Relaxed structures from a DFT study of Co substituting for Mo at the (114)[1-10] symmetric tilt grain boundary in C11b MoSi2

They can include metastable forms and reference structures, such as a clean host or a free molecule. Learned potentials proposed many of the starting structures, and made any amorphous part.

A slab (CoMo47Si96, net moment 1.7 μB), relaxed in r2SCAN with the first 24 atoms held:
144
Lattice="6.792 -5.9819 0 6.792 5.9819 0 0 0 35.92" pbc="T T F"
Si 2.052 0.13 16.226
Si 6.58 0.13 16.226
Si 11.108 0.13 16.226
Si 6.548 -2.53 16.537
Si 4.284 3.452 16.537
Si 8.812 3.452 16.537
Mo 6.553 -5.111 17.121
Mo 4.289 0.871 17.121
Mo 8.817 0.871 17.121
Si 4.532 -1.551 17.494
Si 9.06 -1.551 17.494
Si 6.796 4.431 17.494
Si 7.612 -3.339 18.455
Si 5.348 2.643 18.455
Si 9.876 2.643 18.455
Mo 2.321 -0.945 18.718
Mo 6.849 -0.945 18.718
Mo 11.377 -0.945 18.718
Si 2.659 1.523 19.21
Si 7.187 1.523 19.21
Si 11.715 1.523 19.21
Si 4.719 -1.729 19.872
Si 9.247 -1.729 19.872
Si 6.983 4.253 19.872
Si 4.02 -2.664 6.495
Si 8.548 -2.664 6.495
Si 6.286 3.319 6.495
Mo 2.046 0.941 6.883
Mo 6.574 0.942 6.883
Mo 11.102 0.941 6.883
Si 1.989 -1.564 7.262
Si 6.516 -1.564 7.262
Si 11.045 -1.564 7.262
Si 6.567 -4.23 7.66
Si 4.303 1.752 7.659
Si 8.831 1.751 7.66
Mo 4.311 -0.801 8.267
Mo 8.839 -0.801 8.267
Mo 6.575 5.181 8.267
Si 4.335 -3.384 8.798
Si 8.863 -3.384 8.798
Si 6.598 2.598 8.798
Si 2.05 0.057 9.235
Si 6.578 0.057 9.235
Si 11.106 0.057 9.235
Mo 6.578 -2.504 9.715
Mo 4.314 3.478 9.715
Mo 8.842 3.478 9.715
Si 6.58 -5.054 10.209
Si 4.316 0.927 10.209
Si 8.844 0.928 10.209
Si 4.318 -1.641 10.687
Si 8.846 -1.641 10.687
Si 6.582 4.341 10.687
Mo 2.05 1.774 11.224
Mo 6.578 1.774 11.224
Mo 11.106 1.774 11.224
Si 2.053 -0.785 11.707
Si 6.58 -0.785 11.707
Si 11.108 -0.785 11.707
Si 6.58 -3.359 12.182
Si 4.316 2.623 12.182
Si 8.844 2.623 12.182
Mo 4.315 0.063 12.678
Mo 8.843 0.063 12.678
Mo 13.371 0.063 12.678
Si 4.314 -2.508 13.21
Si 8.842 -2.508 13.21
Si 6.578 3.474 13.21
Si 2.051 0.905 13.679
Si 6.579 0.905 13.679
Si 11.107 0.905 13.679
Mo 2.054 -1.634 14.178
Mo 6.582 -1.634 14.179
Mo 11.11 -1.634 14.179
Si 6.581 -4.227 14.678
Si 4.317 1.755 14.678
Si 8.845 1.755 14.678
Si 4.311 -0.773 15.113
Si 8.839 -0.773 15.113
Si 6.575 5.209 15.113
Mo 4.327 -3.341 15.626
Mo 8.854 -3.341 15.627
Mo 6.59 2.641 15.626
Mo 7.046 -5.198 20.285
Mo 4.781 0.784 20.285
Mo 9.309 0.783 20.281
Si 6.972 -2.632 20.784
Si 4.706 3.35 20.783
Si 9.235 3.351 20.781
Si 2.488 -0.045 21.239
Si 7.015 -0.047 21.236
Si 11.544 -0.047 21.236
Mo 4.738 -3.474 21.733
Mo 9.266 -3.473 21.738
Mo 7.001 2.508 21.733
Si 4.744 -0.901 22.275
Si 9.272 -0.905 22.268
Si 7.008 5.081 22.275
Si 7.003 -4.333 22.716
Si 4.738 1.649 22.717
Si 9.267 1.65 22.706
Mo 2.485 -1.768 23.212
Mo 7.012 -1.77 23.214
Mo 11.54 -1.77 23.215
Si 7.003 0.788 23.734
Si 11.539 0.788 23.734
Si 2.479 0.793 23.754
Si 4.75 -2.627 24.198
Si 9.273 -2.63 24.197
Si 7.005 3.356 24.198
Mo 0.221 -0.059 24.693
Mo 4.742 -0.059 24.692
Mo 9.273 -0.06 24.679
Si 7.014 -3.466 25.242
Si 4.74 2.516 25.242
Si 9.273 2.519 25.209
Si 2.48 -0.903 25.712
Si 7.011 -0.892 25.723
Si 11.533 -0.892 25.724
Mo 7.01 1.648 26.179
Mo 11.536 1.649 26.18
Mo 2.48 1.659 26.22
Si 9.273 -1.789 26.628
Si 4.737 -1.777 26.683
Si 7.017 4.205 26.684
Si 6.965 -5.214 27.13
Si 4.789 0.768 27.129
Si 9.274 0.798 27.068
Mo 9.274 3.325 27.613
Mo 6.996 -2.633 27.66
Mo 4.757 3.348 27.659
Si 2.479 -0.135 28.22
Si 7.033 -0.078 28.312
Si 11.511 -0.077 28.317
Si 4.72 -3.463 28.644
Co 9.272 -0.835 28.643
Si 7.031 2.522 28.644
Si 9.271 -3.16 28.765
Mo 4.738 -0.904 29.028
Mo 7.014 5.079 29.029
Si 7.316 -4.511 29.412
Si 4.425 1.469 29.408
Si 9.261 1.268 29.456
